First-principles data

indium gallium oxide (amorphous, 2 In per 1 Ga), O atom (neighbours Ga at 1.84 Å (which has 4 O), In at 2.08 Å (5 O), In at 2.19 Å (5 O); 2.13 Å from the defect) at an O vacancy (charge +2; the missing O was bonded to 2 In and 1 Ga; nearest metals Ga at 2.0 Å, In at 2.3 Å, In at 2.6 Å, Ga at 2.9 Å and Ga at 3.7 Å) by DFT (r2SCAN) (remark: such values missed their lab check; a learned potential made the glass) → nuclear quadrupole coupling constant C_Q of ¹⁷O 6.11 MHz, asymmetry parameter η of the electric field gradient tensor 0.09
hydroxyl-covered anatase TiO2(001) with a terminal OH density of 4.7 × 10¹⁴ cm⁻², O atom (in HO2; bonded to H and O, and to Ti of the surface; donating an H bond to O) of the adsorbed product of the step OH* + H2O2 → OOH* + H2O, surface concentration Γ = 0.78 nm⁻² by r2SCAN ΔSCF on r2SCAN+rVV10 geometries (remark: the real surface's full reconstruction is left out; the product may have lower forms) → initial-state O 1s chemical shift referenced to the substrate signal 2.35 eV
reaction Al(C2H5)2(dmap)* → Al(C2H5)(dmap)* + C2H5* on Al-terminated NiAl(100), dmap: 1-dimethylamino-2-propoxide by RPBE//rev-vdW-DF2 (remark: this method puts whole depositions too far uphill) → ΔrE for separately adsorbed species -0.97 eV
4H-SiC in P63mc, vanadium (V, which isn't a vacancy) on Si's site next to interstitial C, 4H polytype, charge 0, Cs symmetry, local vibrational mode: the highest of 3, mainly a stretch of C-C by DFT (r2SCAN) → harmonic isotope shift ν(¹³C) − ν(¹²C) for substitution of the defect C atom -34.0 cm⁻¹, change in harmonic wavenumber when one carbon-12 atom 1.35 Å from the defect's carbon is replaced by carbon-13 -23.0 cm⁻¹
InGaZnO4 with an amorphous structure, O atom (of a hydroxyl; neighbours In at 2.05 Å (which has 6 O), In at 2.12 Å (6 O); H at 0.978 Å; 0.98 Å from the defect) at interstitial H (charge +1; as a hydroxyl; nearest metals Ga at 2.3 Å, In at 2.5 Å, Zn at 2.5 Å, In at 2.8 Å and In at 3.4 Å), convolved with a 1 eV broadening function, energies calibrated on the observed peak of ZnO by r2SCAN with a full core hole (remark: not checked against measurements; a learned potential made the glass; includes a lasting rearrangement of the glass) → O K-edge XANES peak height (absolute cross section, peak 1 of 2) 0.76 Mb, O K-edge XANES peak height (absolute cross section, 2nd of 2 peaks) 1.25 Mb
a single In adatom on Nb(110) by r2SCAN+rVV10 (remark: this method missed its lab check on barriers) → Ed (hopping, easiest direction) 0.127 eV
amorphous-phase GeSe2, reaction Ge-Se + H2S → Ge-SH + H-Se of one molecule with one Ge-Se bond, at one 2.39 Å bond picked as typical, with the attacked Ge bonded to 4 Se, and the leaving Se to 1 Se and 1 Ge at an angle of 102° to the bond by r2SCAN+rVV10 (remark: barely checked against measurements; a learned potential made the glass; probably about 0.2 eV too low, to judge by coupled cluster on molecules; the highest of 3 saddles; includes a lasting rearrangement of the glass) → reaction barrier measured from the free molecule and the empty glass 1.39 eV
the Si vacancy on Si-terminated C11b WSi2(101), ideal cut, lowest-energy termination by RPBE + transition-state theory with r2SCAN vibrations (remark: the same calculation in r2SCAN missed its lab check on pure metals' adatoms; this ideal face wouldn't be stable in equilibrium) → base-10 logarithm of the defect diffusion coefficient (cm²/s) parallel to [010] at 300 °C -10.6
the reaction Al(CH3)2Cl* → Al(CH3)Cl* + CH3* on Al/Ir-terminated IrAl(110) precovered with 2.9 CH2CHCH2 per nm², 1.02 nm² cell by rev-vdW-DF2 (remark: this method missed its lab check on clean surfaces' barriers; no saddle, and the path may rise further) → Ea along the proposed path (from the adsorbed reactant) 0.36 eV, highest energy on the proposed pathway, relative to the vapour-phase reactant -1.40 eV
Si(001)-supported HfO2/SiO2 containing La dopants, O atom (bonded to 2 Si at 1.63 to 1.64 Å with an angle of 142°; 3.8 Å from the defect's centre; 2.0 Å into the amorphous SiO2 from the SiO2/HfO2 interface nearest the channel's lower face) at a Si dangling bond (backed by two Si and one O) with added OH (charge 0; 0.7 Å into the amorphous SiO2 from the Si/SiO2 interface at the channel's lower face) in a stack by HSE06 ΔSCF (remark: atoms' shifts narrowly missed their lab check; one small model of the interface) → O 1s binding energy shift with respect to the average peak position within the amorphous SiO2 on top of the channel without the defect 0.01 eV
one Sr atom on free-standing monolayer 1H-WS2 with O in place of one S of the upper face, at the transition state for passing through by r2SCAN+rVV10 → z − z_mid, with z_mid the mid-plane of the sheet 0.71 Å, Bader partial charge of strontium 1.29 e, Hirshfeld magnetic moment of Sr 0.03 μB, spin moment of the whole cell (N↑ − N↓) 0.0 μB, distance of closest approach between Sr and O atoms 2.12 Å, distance of closest approach between Sr and S atoms 2.69 Å
hafnium zirconate in Pc, H at an interstitial site complexed with Ti at the Hf position, polar orthorhombic phase, Hf and Zr in alternate (001) planes, charge 0, C1 symmetry, local vibrational mode: the 2nd highest of 3, a bend or wag of H across its bond to O by DFT (r2SCAN) → fraction of the mode's kinetic energy localized on the defect's H atom 0.92, modal KE fraction (O neighbour, 0.97 Å from defect H) 0.02
short-circuited Rh(111)/Hf0.5Zr0.5O2(111)/Rh(111) capacitor with the film in the ferroelectric Pca2_1 phase, 6 cation planes thick, ordered alloy, fcc Rh strained to fit the film, abrupt single-domain model, polarization counted from cubic fluorite, with 1/2 H added for each outermost cation at its top interface, at the top electrode by PBEsol on r2SCAN+rVV10 geometries (remark: the same calculation in r2SCAN+rVV10 missed its lab check; includes any change in the interface's bonding) → change in electron Schottky barrier height on polarization reversal (P away from minus toward the electrode) 0.00 eV
conversion of adsorbed NH3 to adsorbed NH2 plus adsorbed hydrogen on Ru(0001) covered beforehand by 1.3 COD per nm², 1.59 nm² cell, cod: 1,5-cyclooctadiene by harmonic transition-state theory on rev-vdW-DF2 (remark: this method missed its lab check on clean surfaces' barriers) → log10 kf(200 °C) in s⁻¹ 2.3, log10 kf(300 °C) in s⁻¹ 4.2, log10 kf(400 °C) in s⁻¹ 5.5, 300 °C reverse rate constant per site at unit coverages, log10(k/s⁻¹) 1.7
aqueous-phase Ge–F scission of Ge(OH)3-F by the HF2⁻ ion, 3 additional explicit water molecules, 1 M etchant, associative mechanism by PBE0-D3(BJ)/SMD//B3LYP-D4 (remark: this method missed its lab check; the change with temperature is unreliable) → log₁₀(k_TST/s⁻¹) per bond (80 °C, [etchant] = 1 M) 8.5
β-Si3N4(0001) (6.0 NH2/nm², 6.0 NH/nm²), N atom (in C6H18N3Zr; bonded to 2 C and Zr; one of 2 alike) of the adsorbed product of the step N-Zr(NEtMe)3* + NH3 → N-Zr(NH2)(NEtMe)2* + HNEtMe (earlier: Zr(NEtMe)4 binds at N-H and loses NEtMe as HNEtMe), surface concentration Γ = 0.67 nm⁻² by HSE06 ΔSCF on r2SCAN+rVV10 geometries (remark: its lab check passed, but had no case like this; the product may have lower forms) → N 1s binding energy (referenced to the vacuum level of the adsorbate-free surface, calibrated to one measured line) 401.07 eV, N 1s CLS relative to the substrate component 0.63 eV
tungsten semicarbide in P-31m, Ga at the C position, most stable of the symmetry-inequivalent sites by DFT (r2SCAN) → partial charge on gallium from Bader analysis -0.21 e, magnetic moment on the Ga atom 0 μB, relaxation volume 12.0 Å³, shortest gallium-tungsten distance 2.34 Å
transition state of the gas-phase protolysis NbH3Cp2 + CH3OH → NbH3(CH3O)Cp + CpH, reaction path with spin multiplicity 1 by ωB97X-D3(BJ) → interatomic distance R(Nb-C) of the cleaving bond 2.73 Å, Mayer bond order of the scissile niobium–carbon bond 0.54, interatomic distance R(H-O) of the cleaving bond 1.29 Å, Mayer bond order of the scissile hydrogen–oxygen bond 0.34, Nb···O separation in the nascent bond 2.02 Å, Mayer bond order between the bond-forming Nb and O atoms 0.58
siloxane-bridged α-quartz SiO2(0001), bare, surface O atom (bonded to 2 Si, and to Al of the adsorbate; 0.1 Å above the adsorbate-free surface's top heavy atom) beside intact adsorbed AlMe2Cl, surface concentration Γ = 0.70 nm⁻² by r2SCAN ΔSCF on r2SCAN+rVV10 geometries (remark: its lab check passed, but had no case like this) → O 1s binding energy (referenced to the vacuum level of the adsorbate-free surface, calibrated to one measured line) 539.07 eV, O 1s CLS relative to the substrate component 0.76 eV, initial-state O 1s chemical shift referenced to the substrate signal 0.91 eV, O 1s core-level shift from the substrate line (final-state part only) -0.15 eV
180° domain wall on (11-20) in R3c LiTaO3, Y-wall, +3% biaxial strain in the plane normal to the polar axis by r2SCAN+rVV10 (remark: not checked against measurements) → wall energy 68.6 mJ/m², domain-wall motion barrier per unit wall area 16.6 mJ/m², zero-barrier field for rigid domain-wall motion at 0 K 1.7 MV/cm, polarization jump across the domain wall 109.7 μC/cm², normal expansion at the domain wall, δ⊥ -1 pm, largest Bloch-like polar displacement in the wall 0.02 Å
isolated Zr adatom at the B-type step (triangular microfacet) on Ir(111) by DFT (PBEsol) (remark: the same calculation in r2SCAN+rVV10 missed its lab check on barriers) → Ed on the upper terrace (hop mechanism) 0.359 eV, step-edge diffusion barrier (hopping along the step's foot) 0.548 eV, step-descent barrier by hopping, from the upper step edge 0.800 eV, Ehrlich–Schwöbel barrier via hopping (saddle-point energy at the step minus that on the terrace) 0.545 eV, step-descent barrier by exchange, from the upper step edge 0.788 eV, Ehrlich–Schwoebel barrier for exchange (step-descent saddle energy minus terrace saddle energy) 0.533 eV
bare monoclinic ZrO2(-111), ordered monolayer of the thiol C7H8S (R-SH → RS* + H*, R = benzyl, H* on a surface anion), 2.25 molecules per nm², 1 per cell by optB88-vdW on rev-vdW-DF2 geometries (remark: this kind of calculation missed its lab check; such changes were mostly too negative) → change in work function after coating, taken as the vacuum-level step with band bending neglected -0.47 eV
aqueous H2O2 with HF oxidizing the Ge-Ge bond of the germanium model cluster Ge(GeH3)3-GeH3, 3 additional explicit water molecules, 1 M preassociated etchant, single-step oxidation by ωB97M-V/SMD//B3LYP-D4 (remark: this method missed its lab check; probably too high, as this functional overestimates saddles with a long O-O bond) → ΔG‡ (separated-reactant reference), 2 Ge-O bonds form while Ge-Ge and O-O break and H transfers, 25 °C 165.2 kJ mol⁻¹
amorphous 4:1:1 indium-gallium-zinc oxide, O atom (of a hydroxyl; neighbours Ga at 2.05 Å (which has 6 O), In at 2.26 Å (5 O), In at 2.34 Å (6 O); H at 0.991 Å; 0.99 Å from the defect) at interstitial H (charge +1; as a hydroxyl; nearest metals Ga at 2.7 Å, In at 2.7 Å, In at 2.8 Å, In at 2.9 Å and In at 3.0 Å), convolved with a 1 eV broadening function, energies calibrated on the observed peak of ZnO by LAK with a full core hole on r2SCAN geometries (remark: not checked against measurements; a learned potential made the glass; includes a lasting rearrangement of the glass) → O K-edge XANES peak height (absolute cross section, peak 1 of 4) 0.97 Mb, O K-edge XANES peak height (absolute cross section, 2nd of 4 peaks) 1.08 Mb, O K-edge XAS peak height (absolute cross section, 3rd of 4 peaks) 0.89 Mb, absolute height of the 4th of 4 oxygen K-edge XAS peaks 0.81 Mb
wurtzite aluminium nitride, S at the N position complexed with Ca at the Al position, charge-state-specific ground-state geometry by DFT (r2SCAN) (remark: not checked against measurements) → algebraically smallest eigenvalue of Pij, the elastic dipole tensor, in the +1 charge state with EF at the valence-band edge (positive if the crystal expands) 30.2 eV, intermediate principal component of the defect elastic dipole in charge state +1, Fermi energy at the valence-band maximum, positive for a defect that expands the host 30.9 eV, largest elastic dipole eigenvalue at charge +1, Fermi energy at the valence-band maximum (positive if the lattice expands) 32.3 eV
wurtzite GaN in P63mc, Ca on Ga's site next to S on N's site, charge 0, C3v symmetry, local vibrational mode: the highest of 2, 2-fold degenerate, in a phonon gap by RPBE at r2SCAN's lattice (remark: its lab check passed, but had no case like this) → ω_harm 413 cm⁻¹
monoclinic hafnium dioxide in P2_1/c, W at the Hf position complexed with La at the Hf position, charge -1, spin 1, about C1 symmetry, nucleus: Hf with 7 O at 2.05 to 2.26 Å, 3.4 Å from the atom with the most spin by PBEsol on HSE06 geometries (remark: hardly checked against measurements for such a metal; the isotropic part lacks core polarization) → isotropic component of the ¹⁷⁷Hf hyperfine tensor 8.54 MHz, ¹⁷⁷Hf anisotropic hyperfine parameter b (A∥ = a + 2b) -0.24 MHz
the gas-phase silylation ScCl3 + Si2Cl6 → Sc(SiCl3)Cl2 + SiCl4 by ωB97X-D3(BJ) (remark: an atom bridges the metal and another atom in the product) → r(Sc–Si) for the bond formed in the first product 2.62 Å, Mayer bond order (MBO) of the newly formed Sc–Si bond in the first product 0.70, Hirshfeld charge q(Sc) in the first product 0.49 e
reaction CO* → C* + O* on Mo(110) precovered with 2.3 acac per nm², 1.75 nm² cell, acac: acetylacetonate by r2SCAN+rVV10//rev-vdW-DF2 (remark: the same calculation in rev-vdW-DF2 missed its lab check on clean surfaces' barriers; the layer has a lower arrangement that the search missed) → forward barrier Ea,fwd, referenced to the adsorbed reactant 0.92 eV, ETS − E(separately adsorbed products) 2.97 eV
Al_Si near the Si3N4/Al0.25Ga0.75N heterointerface on the polar faces, 2.6 Å into a-Si3N4 from interface 1, where Si3N4 meets the metal-polar (0001) face of Al0.25Ga0.75N, site with 4 bonds to N by TASK (remark: one site in one model; one charge is only metastable; the glass itself may hold the carrier; the defect moves or rebonds away from this site; the same calculation in HSE06 missed its lab check) → trap energy ET − EV for the 0/-1 transition, with respect to the Al0.25Ga0.75N valence band 0.49 eV
Al_Ga defect near the interface between amorphous Al2O3 and the amorphous InGaZnO4 beneath it, 0.3 Å from interface 2 in a-InGaZnO4, coordinated by 5 O by hybrid DFT (HSE06) (remark: one site in one model; involves a charge at which the stack's own anions bond to each other; not converged with the cell's size; this method missed its lab check) → (+2/0) charge transition level above the a-InGaZnO4 VBM 1.48 eV, thermodynamic transition level (+2/0), energy below the conduction band minimum of amorphous InGaZnO4 1.14 eV, (+2/0) charge transition level above the a-Al2O3 VBM 1.36 eV, thermodynamic transition level (+2/0), energy below the conduction band minimum of amorphous Al2O3 4.08 eV
W(110) surface carrying 1.2 adsorbed iodine atoms per nm², with no termination before adsorption, A = 0.85 nm² per surface cell by r2SCAN+rVV10 (remark: this method missed its lab check on level shifts) → work function 4.50 eV, shift in work function (ΔΦ) caused by the surface modification -0.43 eV